DFT results

Calculations on V_O near the a-Al2O3/a-InGaZn4O7 interface (2.6 Å into the amorphous InGaZn4O7 from interface 2, total charge +1, reaction: H in the O vacancy → the vacancy + H on a nearby anion) with HSE (remark: one path at one site in one model; the products have a lower arrangement; not checked against measurements) yield a reverse energy barrier of 0.49 eV and a reaction energy of 1.07 eV. With ωB97M-V//r2SCAN+rVV10, we obtain for the reaction O-SiH(NMe2)2* + H2O → O-SiH(NMe2)(OH)* + HNMe2 (co-reactant's ligand exchange; following O-H* + SiH(NMe2)3 → O-SiH(NMe2)2* + HNMe2; the grafted Si is bonded to one O of the surface) on amorphous SiO2 with 4.1 OH/nm² (in-plane supercell area 1.45 nm²) (remark: r2SCAN+rVV10 missed its lab check on barriers; a higher saddle may lie on the way; one patch of a glass that a learned potential made; the by-product is still bonded) an Eb,rev referenced to the adsorbed products of 0.45 eV. With r²SCAN, we obtain for a Si dangling bond (backed by two Si and one Ge, a model of the Pb1 centre) near the interface of SiO2 on pseudomorphic Si0.75Ge0.25(001) with the in-plane lattice constant of Si (1.0 Å into the Si0.75Ge0.25 from interface 1, total charge +1, reaction: Si-H → bare Si + H in a nearby bond) (remark: one path at one site in one model; the same calculation in HSE06 missed its lab check) a reverse energy barrier of 0.57 eV. With r²SCAN, we obtain for a Si dangling bond (three Si back bonds) near the interface of HfO2/SiO2/Si(001) (0.4 Å into the Si from interface 1, the upper (001) face of Si against SiO2, total charge +1, reaction: Si-H → bare Si + H in a nearby bond) (remark: one path at one site in one model; the products have a lower arrangement; the same calculation in HSE06 missed its lab check) a reverse energy barrier of 0.57 eV. Calculations on the ligand transfer O* + CF4 → O-CF3* + F*, which hands F to a top Al atom (originally bonded to 3 O) on Al2O3(0001) (α phase, bare surface) (1.37 nm² slab cell) with rev-vdW-DF2//r2SCAN+rVV10 (remark: not checked against measurements; other bonds change too) yield a reverse activation barrier, Ea,rev of 3.73 eV. With rev-vdW-DF2//r2SCAN+rVV10, we obtain for the etch step (*Si)2(*SiBr)SiBr + HBr(g) → (*Si)(*SiBr)SiBr2 + *SiH (HBr breaking the Si-Si back bond) on mono-Br-terminated Si(100)-(2×1) (one Br bonded to each dimer atom) (1.18 nm² slab cell) (remark: r2SCAN+rVV10 missed its lab check on barriers; a higher saddle may lie on the way; other bonds change too; the product probably lies well above its usual form) a reverse activation barrier, Ea,rev of 0.84 eV. Calculations on a missing O atom near the interface of Al2O3 on In0.5Ga0.5As(001) terminated by cations (0.1 Å into the In0.5Ga0.5As from interface 1, the upper cation-terminated (001) face of In0.5Ga0.5As against Al2O3, total charge 0, reaction: the O vacancy + H2 → 2 H on its cations) with r2SCAN+rVV10 (remark: one path at one site in one model; an end point may not be fully relaxed; the path dips below its end; not checked against measurements) yield a reverse energy barrier of 0.81 eV and a reaction energy of 1.18 eV. With ωB97M-V//r2SCAN+rVV10, we obtain for the reaction O-GaMe2* + O → O-GaMe(CH2)* + OH (hydrogen abstraction by a radical; following O-H* + GaMe3 → O-GaMe2* + CH4; the grafted Ga is bonded to one O and one OH of the surface) on hydroxyl-terminated β-Ga2O3(010), 5.8 terminal OH and 5.8 bridging OH per nm² (in-plane supercell area 1.37 nm²) (remark: not checked against measurements; a spin crossing wasn't calculated; its electronic state is in doubt) an Eb,rev referenced to the adsorbed products of 0.73 eV and an energetic span δE, max(Ej − Ei) with state j after state i, desorption included of 0.44 eV. With RPBE//r2SCAN+rVV10, we obtain for the etch step (*Si)Si(OH)3 + H2O(g) → *SiH + Si(OH)4(g) (H2O breaking the last Si-Si back bond; once the site has reacted with 2 H2O) on (100) surface of Si0.5Ge0.5 in the 2×1 reconstruction with one H at each end of every dimer (1.22 nm² cell, at the silicon atom that initially has bonds of 1.63, 1.64 and 1.65 Å to oxygen and 2.36 Å to silicon and loses the 2.36 Å bond) (remark: r2SCAN+rVV10 missed its lab check on barriers; may include the relief of strain in an etched pit; one random arrangement of the alloy) a reverse activation barrier with respect to the adsorbed final state of 2.68 eV. With HSE, we obtain for regular O atom near the a-SiO2/a-InGaZnO4 interface (model 2) (0.5 Å into the amorphous InGaZnO4 from interface 1, total charge +1, reaction: O-H → H on another O, sought towards the channel's middle) (remark: one path at one site in one model; an end point may not be fully relaxed; may include a change elsewhere in the stack; not checked against measurements) a reverse energy barrier of 0.45 eV. Calculations on a Si dangling bond (three O back bonds) near the interface of SiO2 with the polar faces of 4H-SiC (4.6 Å into the amorphous SiO2 from interface 1, the Si face, (0001), of 4H-SiC against SiO2, total charge 0, reaction: Si• + NH3 → Si-NH2 + H) with HSE (remark: one path at one site in one model; the bonds that change differ from those named; not checked against measurements) yield a reverse energy barrier of 0.56 eV. Calculations on an interfacial Si dangling bond (O₂Si back-bonds) at the Si(001)/SiO2 interface, structural model 2 (0.9 Å into the amorphous SiO2 from interface 1, total charge +1, reaction: Si-H → bare Si + H in a nearby bond) with HSE (remark: one path at one site in one model; this method missed its lab check) yield a reverse energy barrier of 0.58 eV. Calculations on an N dangling bond (backed by two Si and one Ga) near the interface of Si3N4 on the polar faces of GaN (1.1 Å into the amorphous Si3N4 from interface 1, the Ga face, (0001), of GaN against Si3N4, total charge 0, reaction: N• + H2 → N-H + H) with HSE (remark: one path at one site in one model; the released atom ends up bonded, not free; an end point may not be fully relaxed; more than one step, with one saddle converged; the path dips below its end; the products have a lower arrangement; not checked against measurements) yield a reverse energy barrier of 1.24 eV. With rev-vdW-DF2//r2SCAN+rVV10, we obtain for the reaction BH3(g) → BH2* + H* (dissociative adsorption) at the two atoms of one dimer (bare Ge and bare Ge) on 2×1-reconstructed clean Ge(001) (in-plane supercell area 2.56 nm²) (remark: r2SCAN+rVV10 missed its lab check on barriers; other bonds change too) a barrier for the reverse reaction of 0.21 eV. Calculations on a Ga dangling bond (backed by three N) near the interface of SiO2 on the polar faces of GaN (0.7 Å into the GaN from interface 1, the Ga face, (0001), of GaN against SiO2, total charge 0, reaction: Ga-H + H2O → Ga-OH + H2) with r²SCAN (remark: one path at one site in one model; an end point may not be fully relaxed; more than one step, with one saddle converged; the path dips below its end; not checked against measurements) yield a reverse energy barrier of 0.48 eV. Calculations on Si dangling bond with mixed Ge/O/Si backbonding near the interface of a HfO2/SiO2 stack on Si0.75Ge0.25(001) pseudomorphic to Si (0.6 Å into the Si0.75Ge0.25 from interface 1, the upper (001) face of Si0.75Ge0.25 against SiO2, total charge 0, reaction: Si• + HF → Si-F + H) with r2SCAN+rVV10 (remark: one path at one site in one model; the released atom ends up bonded, not free; not checked against measurements) yield a reverse energy barrier of 1.83 eV.